Calculated properties

With DFT-PBEsol, we obtain for ScIn2AlO6 in R3 (+3% axial strain in the [1-100] direction) a strain energy Es of 6.987 meV atom⁻¹ and a uniaxial stress (tension positive) of 6.760 GPa.